crystal	symmetry	case	method	remark	result
InAl3P3As	Pm	-	DFT (r2SCAN)	-	volume 22.3 Å³/atom
AuCa₃Pd₂	-	(110) thin film, thickness ≈ 7 Å	TM	-	density of states within about 0.2 eV of the Fermi level 0.339 states/eV per atom
rhombohedral As₅La₈S₃	R-3m	neutral Laᵢ defect, 32 atoms per supercell	DFT (r2SCAN)	doubtful: the result may have an error that comes from the set-up or the analysis	largest shift of a host atom 2.548 Å
tetragonal Ca₂Ga₄NiRh₃	P-4m2	neutral Caᵢ defect, 30 atoms per supercell	r2SCAN+SOC	-	density of states within about 0.4 eV of the Fermi level 0.407 states/eV per atom
monoclinic ordered Ga₀.₂₅Al₀.₇₅As₀.₅Sb₀.₅	Pm	-	DFT-PBEsol	-	hole mass (harmonic mean over directions) 0.301 m_e; shear modulus (Hill average) 34.26 GPa; Young's modulus (Hill average) 86.69 GPa; Poisson's ratio (Hill average) 0.265; Vickers hardness (empirical estimate) 5.173 GPa; longitudinal speed of sound in a polycrystal 4.949 km/s
Co₂Ga₃RhZr₃	-	(10-10) thin film, ≈12-Å-thick layer with the outermost Co substituted by Fe, indices in the ordered crystal's lattice basis	DFT (r2SCAN)	-	work function 4.03 eV
orthorhombic HfNi₂Si	Pmma	(0 0 1) face, 12.1 Å thick	DFT (r2SCAN)	-	mean distance to the nearest neighbour 2.405 Å; distance between the film's outermost nuclei 10.26 Å; shortest distance between two atoms 2.294 Å
L12 AlPt₃	-	Pb_Al defect, 1 out of 8	DFT (r2SCAN)	-	density of states within about 0.4 eV of the Fermi level 0.563 states/eV per atom
tetragonal scheelite BiO₄V	-	S_O defect, 3.12% S-doped	GW (G₀W₀@PBE)	-	calculated widest gap near the Fermi level 3.204 eV; calculated gap between filled and empty levels 3.204 eV
hexagonal GeHf₃Si₂Ti₃	P-62m	(10-10) face, 12.1 Å thick	DFT-PBEsol	-	surface energy 2.64 J/m2
AgSnSb	Pbca	-	optPBE-vdW	doubtful: the k-mesh, or the interpolation on it, may be too coarse	density of states within about 0.4 eV of the Fermi level 0.403 states/eV per atom
orthorhombic Al₃CoCuRh	Amm2	(0 1 0) face, 10.4 Å thick	MS-B86bl	doubtful: it includes the strain energy of another functional's geometry	surface energy 1.67 J/m2
Cs2InF5	P4/mmm	neutral In vacancy, 32-atom cell	DFT-PBEsol	-	net spin moment of the cell 3 μB; largest spin moment on one atom 0.514 μB
HfSnSSe3	P2/m	Ga substituting for Sn (next to 2 S and 4 Se), 1 in 4	HSE06+D3(BJ)	doubtful: it includes the strain energy of another functional's geometry	substitution energy 0.63 eV
tetragonal FeMn₄Ni₅	P4/mmm	(1 1 0) face, 7.7 Å thick	hybrid DFT (HSE06)	-	calculated band gap 0.00 eV
hexagonal BaNiO₃	P6₃mc	Mg_Ni defect, 1 out of 6	DFT-PBEsol	-	net spin moment of the cell 1.945 μB; largest spin moment on one atom 0.222 μB